Computed values

At the rSCAN level, AlB2 (P6/mmm, #191) ((10-10) plane strained biaxially by +2.25%) shows a strain energy per atom of 12.00 meV/atom and a mean in-plane stress σ_∥ (positive = tensile) of 9.777 GPa.